* BiSb3SeTe5 (space group Pm, monoclinic): r2SCAN+D3(BJ) calculated density 6.620 g/cm3, nearest-neighbor distance averaged over all atoms 2.995 angstrom, cell parameter a 7.381 angstrom, b-axis length 4.263 angstrom, lattice constant c 10.58 angstrom, conventional unit cell angle β 103.4 deg
* Zn2CdMgSi2O8 (space group Pm, monoclinic): PBEsol calculated density 5.634 g/cm3, nearest-neighbor distance averaged over all atoms 1.878 angstrom, cell parameter a 5.061 angstrom, b-axis length 2.820 angstrom, lattice constant c 9.329 angstrom, conventional unit cell angle β 91.21 deg
* MnTi2Se3S3 (space group Cm, monoclinic): r2SCAN+rVV10 calculated density 4.377 g/cm3, nearest-neighbor distance averaged over all atoms 2.416 angstrom, cell parameter a 13.22 angstrom, b-axis length 3.469 angstrom, lattice constant c 8.408 angstrom, conventional unit cell angle β 107.9 deg
* PtLa4SeTeS (space group Imma, orthorhombic): r²SCAN calculated density 6.971 g/cm3, nearest-neighbor distance averaged over all atoms 3.020 angstrom, cell parameter a 8.588 angstrom, b-axis length 12.49 angstrom, lattice constant c 8.791 angstrom, mean nearest-neighbour (NN) distance of sulfur for a coordination number of 6 3.121 angstrom